DFT results

When Sc-substituted AlN in the zinc blende structure, with a Sc cation site fraction of 37.5% (unstressed, disorder represented by a single Al30Sc18N48 quasirandom cell) is calculated with DFT-LDA (remark: not checked against measurements), the ΔE vs. wurtzite (B4) is 109.6 meV per formula unit.
We ran r2SCAN+rVV10 on layered hexagonal (held flat) AlN with Y on 25% of the cation sites (stress-free, one quasi-random Al36Y12N48 cell) (remark: not checked against measurements) and found that its ΔE vs. wurtzite (B4) is 234.2 meV per formula unit.
When rock salt AlN with Ca on 4.17% of the cation sites and O on 4.17% of the anion sites (stress-free, one quasi-random Al46Ca2N46O2 cell) is calculated with HSE06 on r2SCAN+rVV10 geometries (remark: the same calculation in r2SCAN+rVV10 missed its lab check), the ΔE vs. wurtzite (B4) is 312.0 meV per formula unit.
When Lu-doped rocksalt Al0.83Sc0.17N with 2.08% of the cation sites substituted (unstressed, disorder represented by a single Al39Sc8LuN48 quasirandom cell) is calculated with r²SCAN (remark: the same calculation in r2SCAN+rVV10 missed its lab check), the ΔE vs. wurtzite (B4) is 256.7 meV per formula unit.
When zincblende Ga0.75Sc0.25N containing compensating cation vacancies (4.17% of cation sites) and nitrogen vacancies (4.17% of nitrogen sites) (unstressed, disorder represented by a single Ga34Sc12N46 quasirandom cell) is calculated with DFT-LDA (remark: not checked against measurements), the ΔE vs. wurtzite (B4) is 81.3 meV per formula unit.
We ran DFT-LDA on zinc blende AlN co-doped with 4.17% Ca and 4.17% Ti on the cation sites (unstressed, disorder represented by a single Al44Ca2Ti2N48 quasirandom cell) (remark: not checked against measurements) and found that its ΔE vs. wurtzite (B4) is 65.1 meV per formula unit.
When zincblende GaN containing compensating cation vacancies (2.08% of cation sites) and nitrogen vacancies (2.08% of nitrogen sites) (fully relaxed Ga47N47 supercell) is calculated with GGA-PBEsol (remark: not checked against measurements; a structure wasn't relaxed in its final electronic state; sensitive to the k-mesh or electronic state), the ΔE vs. wurtzite (B4) is 17.2 meV per formula unit.
When cubic rocksalt (B1) AlN with calcium and zirconium substituting 8.33% and 8.33% of the cations, respectively (unstressed, disorder represented by a single Al40Ca4Zr4N48 quasirandom cell) is calculated with r²SCAN (remark: the same calculation in r2SCAN+rVV10 missed its lab check), the ΔE vs. wurtzite (B4) is 325.3 meV per formula unit.
When the layered hexagonal polymorph of AlN (kept unbuckled) with beryllium on 6.25% of the metal sites and 2.08% of the nitrogen sites vacant for charge balance (unstressed, disorder represented by a single Al45Be3N47 quasirandom cell) is calculated with HSE06 on r2SCAN+rVV10 geometries (remark: not checked against measurements), the ΔE vs. wurtzite (B4) is 183.3 meV per formula unit.
When layered hexagonal (held flat) AlN with Zn on 25% of the cation sites and Hf on 25% of the cation sites (stress-free, one quasi-random Al24Zn12Hf12N48 cell) is calculated with GGA-PBEsol (remark: not checked against measurements), the ΔE vs. wurtzite (B4) is 89.6 meV per formula unit.
We ran HSE06 on r2SCAN+rVV10 geometries on zinc blende AlN with B on 16.7% of the cation sites (stress-free, one quasi-random Al40B8N48 cell) (remark: not checked against measurements) and found that its ΔE vs. wurtzite (B4) is 44.5 meV per formula unit.
When B-substituted AlN in the zinc blende structure, with a B cation site fraction of 16.7% (unstressed, disorder represented by a single Al40B8N48 quasirandom cell) is calculated with r²SCAN (remark: not checked against measurements), the ΔE vs. wurtzite (B4) is 67.7 meV per formula unit.
When cubic rocksalt (B1) AlN with calcium and tantalum substituting 8.33% and 4.17% of the cations, respectively (unstressed, disorder represented by a single Al42Ca4Ta2N48 quasirandom cell) is calculated with r²SCAN (remark: the same calculation in r2SCAN+rVV10 missed its lab check), the ΔE vs. wurtzite (B4) is 359.5 meV per formula unit.
When zinc blende GaN with Mg on 25% of the cation sites and Ti on 25% of the cation sites (stress-free, one quasi-random Ga24Mg12Ti12N48 cell) is calculated with GGA-PBEsol (remark: not checked against measurements), the ΔE vs. wurtzite (B4) is 48.7 meV per formula unit.
When rock salt Al0.67Sc0.33N with Y on 4.17% of the cation sites (stress-free, one quasi-random Al30Sc16Y2N48 cell) is calculated with r2SCAN+rVV10 (remark: this method missed its lab check), the ΔE vs. wurtzite (B4) is 132.2 meV per formula unit.
We ran r2SCAN+rVV10 on zinc blende Al0.83Sc0.17N with Y on 8.33% of the cation sites (stress-free, one quasi-random Al36Sc8Y4N48 cell) (remark: not checked against measurements) and found that its ΔE vs. wurtzite (B4) is 90.0 meV per formula unit.
When Gd-doped rocksalt Al0.83Sc0.17N with 4.17% of the cation sites substituted (unstressed, disorder represented by a single Al38Sc8Gd2N48 quasirandom cell) is calculated with HSE06 on r2SCAN+rVV10 geometries (remark: the same calculation in r2SCAN+rVV10 missed its lab check), the ΔE vs. wurtzite (B4) is 271.7 meV per formula unit.
When layered hexagonal ZnO alloyed with Cd (16.7% of the cation sublattice), flat layers imposed (unstressed, disorder represented by a single Zn40Cd8O48 quasirandom cell) is calculated with DFT-LDA (remark: not checked against measurements), the ΔE vs. wurtzite (B4) is 117.6 meV per formula unit.
When Zn-W co-doped h-BN-like AlN (6.25% Zn, 2.08% W of cation sites), constrained to be planar (unstressed, disorder represented by a single Al44Zn3WN48 quasirandom cell) is calculated with GGA-PBEsol (remark: not checked against measurements), the ΔE vs. wurtzite (B4) is 173.3 meV per formula unit.
When the layered hexagonal polymorph of Al0.67Sc0.33N (kept unbuckled) with magnesium on 6.25% of the metal sites and 2.08% of the nitrogen sites vacant for charge balance (unstressed, disorder represented by a single Al29Sc16Mg3N47 quasirandom cell) is calculated with HSE06 on r2SCAN+rVV10 geometries (remark: not checked against measurements), the ΔE vs. wurtzite (B4) is 61.3 meV per formula unit.
We ran r²SCAN on the layered hexagonal polymorph of Al0.67Sc0.33N (kept unbuckled) with magnesium on 12.5% of the metal sites and 4.17% of the nitrogen sites vacant for charge balance (unstressed, disorder represented by a single Al26Sc16Mg6N46 quasirandom cell) (remark: not checked against measurements) and found that its ΔE vs. wurtzite (B4) is 20.6 meV per formula unit.
We ran r2SCAN+rVV10 on Zn-Ta co-doped h-BN-like AlN (25% Zn, 12.5% Ta of cation sites), constrained to be planar (unstressed, disorder represented by a single Al30Zn12Ta6N48 quasirandom cell) (remark: not checked against measurements) and found that its ΔE vs. wurtzite (B4) is 161.6 meV per formula unit.
We ran r2SCAN+rVV10 on layered hexagonal ZnO alloyed with Cd (41.7% of the cation sublattice), flat layers imposed (unstressed, disorder represented by a single Zn28Cd20O48 quasirandom cell) (remark: not checked against measurements) and found that its ΔE vs. wurtzite (B4) is 73.1 meV per formula unit.
When Ca-Ge co-doped h-BN-like GaN (8.33% Ca, 8.33% Ge of cation sites), constrained to be planar (unstressed, disorder represented by a single Ga40Ca4Ge4N48 quasirandom cell) is calculated with GGA-PBEsol (remark: not checked against measurements), the ΔE vs. wurtzite (B4) is 394.7 meV per formula unit.